With PBEsol ΔSCF on r2SCAN+rVV10 geometries, we obtain for a surface Y atom (bonded to 5 O, and to 2 O of the adsorbate; 1.4 Å below the adsorbate-free surface's top heavy atom) beside reacted hexafluoroacetylacetone (enol) (split into C5HF6O2 (on Y) and H (on O)) on Y2O3(111) (bixbyite, fluorinated, bridging F at 3.1 nm⁻²) (coverage 0.52 per nm²) (remark: its lab check passed, but had no case like this; its calibration, in a metal, may not carry over; other products may be lower; less sure for a transition metal in a compound) a binding energy Eb of the yttrium 3d5/2 level with respect to the vacuum level of the surface without adsorbates (calibrated to one measured line) of 161.33 eV.